- CH7P7Se4 (space group No. 7): rVV10 mean atomic volume 18.6 Å^3/atom
- VTe5 (space group No. 63): M06-SX largest single-site spin moment (m_max) 1.917 Bohr magnetons